Simulation summary

crystal  space group  method  magnetic moment [μB/atom]
Sr2SnWO6  P1, triclinic  DFT (r2SCAN)  0.0